First-principles data

At the r2SCAN+D3(BJ) level, the neutral Bi vacancy (V(Bi)) in Sc₅Si₂Bi (space group Fmmm, #69) (32-atom cell, chemical potentials of the pure elements) shows a formation enthalpy of 4.18 eV.
According to HISS+SOC, a neutral Sn antisite on the Ra site (Sn(Ra)) in Ra₂Sn (space group Fm3̄m, #225) (simulation box of 24 atoms) (remark: doubtful) has a calculated largest energy gap near the Fermi level of 0.387 eV and a calculated gap between the highest occupied and lowest unoccupied levels of 0.387 eV.
At the HSE06 level, a Nb₂Mo₂CN₃(110) slab (space group P2/m, #10) (slab thickness = 7.6 Å) shows an E_vac − E_F of 3.60 eV.
At the r2SCAN+rVV10 level, neutral H at an interstitial site (Hᵢ) in Ca₂NbN₃ (space group Cmc2₁, #36) (36-atom cell, chemical potentials of the pure elements) (remark: doubtful: it includes the strain energy of another functional's geometry) shows a formation enthalpy of 1.47 eV.
According to PBEsol+DMFT, an isolated sheet of NiS₆F₂ (space group C2/m, #12) (1 layer thick) (remark: not the ground state) has a long-time d-shell moment in the paramagnet (maximum over sites) of 1.896 μB and a largest unscreened (instantaneous) d-shell local moment of 1.931 μB.
According to optPBE-vdW, substitutional Ru (Ru(Nb)) in niobium metal (Nb) (site fraction 1/32) has a substitution energy of -0.95 eV.
At the BEEF-vdW level, Sr₄Zn₈SnGeSi₆ (space group I4̄2m, #121) shows a mean density of states in a window of roughly ±0.4 eV centred on E_F of 0.186 states/eV per atom.
At the LDA level, an isolated sheet of TiP₂O₆F₂ (space group P3̄m1, #164) (1 layer thick) shows an electron effective mass of 0.88 m_0.